- the reaction N2O* → NO* + N* on Rh(111) precovered with 1.3 hfac per nm², 1.57 nm² cell, hfac: hexafluoroacetylacetonate: optB88-vdW//rev-vdW-DF2 (remark: the same calculation in rev-vdW-DF2 missed its lab check on clean surfaces' barriers) activation barrier from the adsorbed reactant 0.27 eV, reverse activation barrier from the separately adsorbed products 2.09 eV, energy of the transition state relative to the gas-phase reactant -0.30 eV
- Si44O66 model of amorphous SiOₓ with x = 1.5, one NH3 molecule: PBE0-D3(BJ) on r2SCAN+rVV10 geometries (remark: not checked against measurements; the glass is a bond-switching model) solution energy at the lowest site (from the free gas, negative if bound, median over 5 cells) -0.67 eV
- amorphous oxide of Ga and Zn in the atomic ratio 1:2, Zn atom (bonded to 4 O; 3.90 Å from the defect) at an O vacancy holding two H (charge 0; as two H on metals; the missing O was bonded to 1 Ga and 3 Zn; nearest metals Ga at 1.7 Å, Zn at 2.2 Å, Zn at 2.4 Å, Zn at 2.5 Å and Zn at 3.3 Å): HSE06 on r2SCAN geometries (remark: such values missed their lab check; a learned potential made the glass; includes a lasting rearrangement of the glass) quadrupole coupling C_Q of ⁶⁷Zn 16.4 MHz
- clean Si(001)-2×1, band of the wag of SiH2 bonded to two Si (mixed with the twist of SiH2 bonded to two Si; one mode per cell) at the reacting site after the step Si2H6(g) → Si2H5* + H* (at the two atoms of one dimer (bare Si and bare Si)), 2.4 nm² cell: rev-vdW-DF2 (remark: not checked against measurements; the product may have lower forms) infrared intensity (per cell, field normal to the surface) 1.9 km/mol
- CHCCCH adsorbate on Ir(100): RPBE//rev-vdW-DF2 (remark: the same calculation in rev-vdW-DF2 missed its lab check) adsorption energy (negative if bound) -3.90 eV, formation energy (against CH4(g) and H2(g)) 5.11 eV
- an NbOI2-type monolayer of NbOClI (Cl and I on alternate bridges, with the metals paired across Cl), uniform polarization reversal at fixed lattice: HSE06 on r2SCAN+rVV10 geometries (remark: not checked against measurements; not at this method's own saddle) switching barrier 30.87 meV per 8-atom cell
- amorphous HfSiO4, reaction Hf-O + H2S → Hf-SH + H-O of one molecule with one Hf-O bond, at one 2.07 Å bond picked as typical, with the attacked Hf bonded to 6 O, and the leaving O to 1 Si and 2 Hf at angles of 100° and 141° to the bond: r2SCAN on r2SCAN+rVV10 geometries (remark: the same calculation in r2SCAN+rVV10 missed its lab check on reaction energies; a learned potential made the glass; other bonds change too; the search is unsure in glasses with a metal; the attacked bond doesn't fully break) reaction energy (from the free gas and the empty glass, negative if favourable) 1.21 eV
- Mo incorporated on an interfacial Ni lattice site in a commensurate NiAl(110)/Ru(0001) heterostructure, 1 solute per 0.93 nm², 8:15 surface unit cell match, twist angle 30°, Ru strain -0.2% and -2.2%: DFT (PBEsol) (remark: the same calculation in r2SCAN missed its lab check; an idealized interface, with no sites tried inside the Ru; the conductor would break within itself first) Rice-Wang change in the work of separation per solute atom (negative if embrittling) (solute on the Ru fracture surface) 1.15 eV
- amorphous In-Zn oxide (In:Zn = 1:3), O atom (neighbours Zn at 1.95 Å (which has 4 O), Zn at 2.12 Å (4 O), In at 2.19 Å (5 O), In at 2.35 Å (6 O); 2.2 Å from the defect) at an O vacancy (charge +2; the missing O was bonded to 1 In and 4 Zn; nearest metals Zn at 2.0 Å, Zn at 2.1 Å, Zn at 2.3 Å, In at 2.4 Å and Zn at 3.0 Å), 1 eV broadening, energy scale calibrated to ZnO's measured peak: r2SCAN with half a core hole (remark: such values missed their lab check; a learned potential made the glass; includes a lasting rearrangement of the glass) onset of the O K-edge absorption (where the cross-section reaches 0.25 Mb) 531.36 eV, centroid of the O K-edge absorption (over 528 to 548 eV) 538.21 eV, peak energy of the O K-edge absorption (1st of 2 peaks) 533.6 eV, peak energy of the O K-edge absorption (2nd of 2 peaks) 536.2 eV
- α-Al2O3(0001) bearing 15.3 bridging OH per nm² (hydroxylated), reaction O-H* + Zr(OMe)4 → O-Zr(OMe)3* + MeOH (first ligand exchange), slab area 1.37 nm² per cell: r2SCAN+rVV10 length of the new Zr-O bond in the product 2.06 Å
- reaction Ru(EtCp)2* → Ru(EtCp)* + (EtCp)* on Ru(10-15) precovered with 5.9 NH per nm², cell cross-section 1.69 nm^2: rev-vdW-DF2 (remark: the barrier may be too high, as the path starts above the reactants' lowest state; the layer rearranges into a higher form than its reference, and a lower one may exist; the search may have missed a lower arrangement of the layer) Ru-C distance in the transition state (breaking bond) 2.83 Å, magnitude of the transition state's imaginary frequency (rigid slab) 120 cm-1, net Bader charge on the adsorbate in the transition state -0.34 e, zero-point correction to the forward barrier -0.02 eV
- the reaction Al(C2H5)(acac)* → Al(acac)* + C2H5* on Al-terminated NiAl(100), acac: acetylacetonate: harmonic transition-state theory on optB88-vdW//rev-vdW-DF2 (remark: the same calculation in rev-vdW-DF2 missed its lab check on barriers; the barrier may be far too high, as the top wasn't joined to the reactant; no saddle, as the path falls straight to the products) log10 of the forward rate constant in s⁻¹ (200 °C) 0.7, log10 of the forward rate constant in s⁻¹ (300 °C) 2.9, log10 of the forward rate constant in s⁻¹ (400 °C) 4.4, log10 of the backward rate constant in s⁻¹ (300 °C, per site at unit coverages) 7.1
- α-gallium(III) nitride, Al replacing Ga complexed with H at an interstitial site (Al_Ga–H_i), net magnetization 1 μB (q = 0), 0 μB (q = -1): DD-r2SCAN (remark: one charge is never the lowest (negative U); the pair isn't bound at some charges) transition level above valence band (0/-1) 2.13 eV, transition level below conduction band (0/-1) 1.56 eV
- CH3N(CH3)CH2CHNCH3 adsorbed on the Al-terminated Ni2Al3(10-11) surface: r2SCAN+rVV10//rev-vdW-DF2 (remark: the same calculation in rev-vdW-DF2 missed its lab check) adsorption energy (negative if bound) -3.24 eV, formation energy (against CH4(g), NH3(g) and H2(g)) 3.53 eV
- bare Ti(0001), ordered monolayer of the thiol C4H10S (R-SH → RS* + ½ H2, R = butyl), 5.39 molecules per nm², 2 per cell: rev-vdW-DF2 (remark: this kind of calculation missed its lab check; r2SCAN+rVV10's magnetism here may be an artefact; without spin, though the layer may be magnetic) monolayer thickness (from the uncoated surface's top atom to the molecules', not counting H) 6.6 Å
- non-crystalline Ga2O3, Ga atom (bonded to 5 O; 3.13 Å from the defect) at an O vacancy (charge 0; the missing O was bonded to 4 Ga; nearest metals Ga at 2.0 Å, Ga at 2.1 Å, Ga at 2.3 Å, Ga at 2.3 Å and Ga at 3.1 Å): DFT (r2SCAN) (remark: not checked against measurements; a learned potential made the glass; with the core hole its sign may differ) initial-state Ga 1s binding-energy shift (relative to its element's mean in the defect-free film) -0.17 eV, initial-state Ga 1s binding-energy shift (relative to the same atom without the defect) -0.32 eV
- polar orthorhombic (Pca21) ZrO2 with Sc on 12.5% of the cation sites and Mo on 6.25% of the cation sites, stress-free, one quasi-random Zr26Sc4Mo2O64 cell, uniform polarization reversal through the tetragonal structure: DFT (r2SCAN) (remark: the same calculation in r2SCAN+rVV10 missed its lab check; real films switch at far lower fields) intrinsic coercive field from the path's steepest slope (forward) 6.1 MV/cm, intrinsic coercive field from the path's steepest slope (backward) 6.1 MV/cm
- amorphous oxide of In and Zn in the atomic ratio 1:2, In atom (bonded to 6 O; 3.90 Å from the defect) at interstitial H (charge -1; as H on metal; nearest metals Zn at 1.6 Å, In at 1.9 Å, Zn at 2.1 Å, Zn at 2.6 Å and Zn at 3.2 Å): DFT (r2SCAN) (remark: such values missed their lab check, which had only other elements; a learned potential made the glass; usually not the lowest form at this charge) quadrupole coupling C_Q of ¹¹⁵In 168 MHz, field-gradient asymmetry η 0.05
- pristine TiN(100), one impact of a neutral 50 eV Ar atom, impacting along the normal, in-plane distances 1.08 Å from the uppermost N and 1.12 Å from Ti 0.2 Å below the top, at 0 K: r2SCAN+rVV10 on r2SCAN geometries (remark: not checked against measurements; one trajectory, not a mean) lasting energy change (of the relaxed slab and whatever left it, at rest, over the untouched slab and the free projectile) 4.82 eV
- zinc-blende InP in F-43m, K on In's site, charge -2, K relaxed off the site: DFT (PBEsol) on-site force constant of K (softest direction) 2.5 eV/Å², on-site force constant of K (intermediate direction) 2.5 eV/Å², on-site force constant of K (stiffest direction) 5.7 eV/Å²
- fluorinated rutile SnO2(110), with 9.3 F per nm², ligand transfer F* + AlCl(CH3)2 → Cl* + AlF(CH3)2, which hands Cl to a top Sn atom (originally bonded to 5 O and 1 F), 1.29 nm² cell: r2SCAN+rVV10 (remark: other bonds change too; sensitive to the slab's thickness) zero-point correction to the reaction energy (from the separated reactants to the separated products) 0.00 eV
- hexagonal lanthana, Al replacing La complexed with Ge replacing La (Al_La–Ge_La), charge 0, spin 1/2, about C1 symmetry, nucleus: La with 7 O at 2.34 to 2.76 Å, 3.8 Å from the atom with the most spin, mean of 2 alike: PBEsol on HSE06 geometries (remark: this charge is never the stable one; the isotropic part lacks core polarization) isotropic ¹³⁹La hyperfine coupling a 34.2 MHz, axial ¹³⁹La hyperfine coupling b (A∥ = a + 2b) 2.29 MHz
- Zn4SeS3 in No. 215, Cr replacing Zn (Cr_Zn), ordered alloy, chemical potentials referenced to the elemental phases: rev-vdW-DF2 with HSE06 band edges (remark: not checked against measurements) formation energy with Fermi level in mid gap 1.57 eV, most stable charge with Fermi level in mid gap 0.00 e
- zincblende boron arsenide, Si replacing As complexed with H at an interstitial site (Si_As–H_i), energetically preferred configuration in each charge state: DFT (r2SCAN) (remark: the pair may not be bound; one charge would lose its carrier to a band; not checked against measurements) transition level above valence band (0/-2) 1.51 eV, pressure coefficient of the transition level's height above the valence band (0/-2) 0 meV/GPa, pressure coefficient of the transition level's depth below the conduction band (0/-2) -7 meV/GPa
- (101) surface of α-cristobalite SiO2 with 4.9 Q³ silanols/nm², gain peak (mostly the O-H stretch of OH bonded to Si) in the infrared difference spectrum (after less before, reacting groups only, field normal to the surface, 20 cm-1 line width) of the step O-H* + MoCl5 → O-MoCl4* + HCl, supercell cross-section 1.6 nm²: r2SCAN+rVV10 (remark: such values missed their lab check in r2SCAN+rVV10; the product may have lower forms) harmonic wavenumber 3815 cm-1
- *CH3CH2NHCH3 → *CH3CHNHCH3 + *H on the Co/Si-terminated CoSi2(110) facet: harmonic transition-state theory on RPBE//rev-vdW-DF2 log10 of the forward rate constant in s⁻¹ (200 °C) 0.8, log10 of the forward rate constant in s⁻¹ (300 °C) 2.8, log10 of the forward rate constant in s⁻¹ (400 °C) 4.3, log10 of the backward rate constant in s⁻¹ (300 °C, per site at unit coverages) 4.8, log10 of the reaction probability per collision from the gas (300 °C) -11.5
- amorphous phase of In-Ga-Zn-O with 1:2:1 cation stoichiometry, O atom (bonded to 3 Ga; 3.26 Å from the defect) at interstitial H (charge -1; as H on metal; nearest metals Zn at 1.6 Å, Ga at 1.9 Å, Ga at 3.0 Å, Ga at 3.1 Å and Ga at 3.2 Å): DFT (r2SCAN) (remark: not checked against measurements; a learned potential made the glass; usually not the lowest form at this charge; without the cell's charged background, about 0.2 eV higher per unit of positive charge; with the core hole its sign may differ) initial-state O 1s binding-energy shift (relative to its element's mean in the defect-free film) 0.47 eV, initial-state O 1s binding-energy shift (relative to the same atom without the defect) 0.04 eV
- t-HfO2 (001) slab in vacuum (P42/nmc, 6 cation layers), Miller indices referred to a 3.6 × 3.6 × 5.2 Å cell, 4 H2O adsorbed per 25 Å² surface cell on each side: r2SCAN+rVV10 (remark: not checked against measurements; it may have no barrier to the lower form; only metastable) effective coordination number in cation layer 1 (counted from the surface, mean of both faces) 6.7, effective coordination number in cation layer 2 (counted from the surface, mean of both faces) 6.8, effective coordination number in cation layer 3 (counted from the surface, mean of both faces) 6.8
- gaseous Pd(dmap), name: (1-dimethylamino-2-propoxo)palladium: ωB97M-V//ωB97X-D3(BJ) (remark: not checked against measurements) adiabatic ionization energy 6.83 eV
- surface reaction HCHO(ads) → CH2(ads) + O(ads) on Mo(110) precovered with 2.3 ethylcyclopentadienyl groups per nm², cell cross-section 1.75 nm^2: optB88-vdW//rev-vdW-DF2 (remark: the same calculation in rev-vdW-DF2 missed its lab check on clean surfaces' barriers; the clean surface's cell may differ in width) energy of the transition state less that on the clean surface, both relative to the gas 0.09 eV
- six-coordinate site of α-AlF3(01-12), reaction Al* + 3 F* + 2 HNMe2(g) → Al vacancy + AlF(NMe2)2(g) + 2 HF(g) at a top Al atom (originally bonded to 6 F), 1.92 nm^2 surface supercell: HSE06-D3(BJ)//r2SCAN+rVV10 (remark: r2SCAN+rVV10 missed its lab check on which materials etch) overall reaction energy per atom removed 7.18 eV
- wurtzite zinc monoxide, substitutional technetium impurity at the zinc site, charge +1, spin 2, about Cs symmetry, nucleus: Zn with 4 O at 1.95 to 2.01 Å, 3.06 Å from the atom with the most spin: DD-PBE0 on HSE06 geometries quadrupole coupling eQVzz/h of ⁶⁷Zn 17.4 MHz, net spin on the atom (in its Voronoi cell) 0.005 electrons